First-principles data

According to DFT-PBEsol, CaIrSi (space group Pnma) (elements: Ir and Si) has a formation energy E_f of the most favorable Ir–Si swap defect of 2.57 eV.